The (110) surface of FeCo (No. 221) (t_film = 3.9 Å) was studied in PET-OMat-S (machine-learned potential), where its E_surf equals 2.28 J/m^2.

Within rev-vdW-DF2, a neutral missing Se atom in ordered MoSe0.5Te1.5 (No. 11) (24-atom host supercell, chemical potentials taken from the elemental phases) is found to have an E_form of 3.33 eV.

Within optB88-vdW, Ti2MoWFe8 (P3m1) (remark: doubtful) is found to have a net spin moment of 0.15 Bohr magnetons per atom.

Within rSCAN, the (100) surface of AgLiF2 (No. 31) (t_film = 4.7 Å) (remark: doubtful: it includes the strain energy of another functional's geometry) is found to have an E_surf of 0.44 J/m^2.

The (010) surface of Ru2PAs (Pmc21) (19.4 Å film) was studied in PBEsol, where its DOS within ~0.2 eV of EF equals 0.543 states/eV per atom.

Within PET-OMat-S (machine-learned potential), the (100) surface of Cu2As (No. 129) (t_film = 9.4 Å) is found to have an E_surf of 0.81 J/m^2.

The (0001) surface of ilmenite-type NbLiO3 (t_film = 4.7 Å) was studied in LDA (remark: doubtful: it includes the strain energy of another functional's geometry), where its E_surf equals 0.36 J/m^2.

AlAgRbKF6 (No. 216) was studied in PBEsol, where its density equals 4.150 g/cm^3, its average nearest-neighbor distance equals 2.111 Å, its length of lattice vector a equals 8.424 Å, its average bond length from Rb to its 12 closest atoms equals 2.992 Å and its average bond length from K to its 12 closest atoms equals 2.992 Å.

The (311) surface of fluorite-type CoSi2 (No. 225) (t_film = 6.4 Å) was studied in PBEsol, where its average nearest-neighbor distance equals 2.278 Å, its geometric slab thickness excluding atomic radii equals 5.230 Å and its shortest interatomic distance d_min equals 2.229 Å.

Within PBEsol, a neutral missing Ga atom (6-fold site) in AlGaO3 (No. 8) (periodic cell with 30 atoms) is found to have an avg. 1NN radial relaxation around the defect (+ outward, − inward) of 0.191 Å and a maximum host-atom displacement Δr_max of 0.400 Å.

Within optB88-vdW, Pt3NiGe2Si2 (No. 6) is found to have a DOS within ~0.4 eV of EF of 0.306 states/eV per atom and an excess enthalpy over a mechanical mixture of P21/m Ni2GeSi and P21/m Pt2GeSi of -10.46 meV atom⁻¹.

When CuGaSe2 (I-42d) is measured, the electron affinity is 4 eV. Within WC, the (110) surface of chalcopyrite CuGaSe2 (I-42d) (11.9 Å film) is found to have a CBM depth below vacuum of 4.16 eV.